Simulation summary

crystal & system & method & remark & result \\
\hline
O vacancy near the amorphous Al$_2$O$_3$/amorphous InGa$_3$Zn$_2$O$_8$ interface & z = 3.9 Å into a-InGa$_3$Zn$_2$O$_8$ (z = 0 at interface 2), bonding neighbors: 2 Ga, 1 Zn & TASK & one site in one model; a metastable level in HSE06; the same calculation in HSE06 missed its lab check & trap energy E$_T$ − E$_V$ for the +1/0 transition, with respect to the a-InGa$_3$Zn$_2$O$_8$ valence band 1.09 eV \\
O vacancy near the amorphous HfO$_2$/amorphous InGa$_3$Zn$_2$O$_8$ interface & a-HfO$_2$ side of interface 1, d = 0.2 Å & hybrid DFT (HSE06) & one site in one model; one charge is only metastable; includes a wider rearrangement of the stack; a lower structure may be missing; this method missed its lab check & trap energy E$_T$ − E$_V$ for the +2/0 transition, with respect to the a-InGa$_3$Zn$_2$O$_8$ valence band 3.86 eV \\